[rSCAN] Cs₂Ag₂HfSe₂S₂ in C2 (remark: doubtful: it includes the strain energy of another functional's geometry): excess enthalpy over a mechanical mixture of C222 Cs₂Ag₂HfSe₄ and C222 Cs₂Ag₂HfS₄ = 1.221 meV atom⁻¹